CHC(C)O* dissociation to CC(C)O* + H* at the (10-15) surface of ruthenium / harmonic transition-state theory on optB88-vdW//rev-vdW-DF2 (remark: the same calculation in rev-vdW-DF2 missed its lab check on barriers) / log10 k$_{fwd}$ (s⁻¹) at 200 °C 6.9 / log10 k$_{fwd}$ (s⁻¹) at 300 °C 8.1 / log10 k$_{fwd}$ (s⁻¹) at 400 °C 8.9 / log10(k$_{rev}$/s⁻¹) at 300 °C, per site at unit coverages 7.7
the reaction CH3OH* → CH3* + OH* on Mo(110) precovered with 10.7 F per nm², 1.12 nm² cell / harmonic transition-state theory on optB88-vdW//rev-vdW-DF2 (remark: the same calculation in rev-vdW-DF2 missed its lab check on clean surfaces' barriers; the layer rearranges into a lower form than its reference; the layer has a lower arrangement that the search missed; counts from the reactant's rearranged layer; the top may be too high, as its layer is in a higher form than the reactant's) / log10 k$_{fwd}$ (s⁻¹) at 200 °C 2.9 / log10 k$_{fwd}$ (s⁻¹) at 300 °C 4.9 / log10 k$_{fwd}$ (s⁻¹) at 400 °C 6.4
reaction (Cp)* → cyclo[CCHCHCHCH]* + H* on Rh(111) precovered with 4.0 CO per nm², cell cross-section 1.01 nm^2 / harmonic transition-state theory on RPBE//rev-vdW-DF2 / log10 k$_{fwd}$ (s⁻¹) at 200 °C 1.0 / log10 k$_{fwd}$ (s⁻¹) at 300 °C 3.2 / log10 k$_{fwd}$ (s⁻¹) at 400 °C 4.7 / log10(k$_{rev}$/s⁻¹) at 300 °C, per site at unit coverages 9.2